DFT results

With TM, we obtain for the (001) surface plane of Mo2W2Ta3 [No. 2] (film 11.9 angstroms in thickness) a work function Φ of 4.44 eV.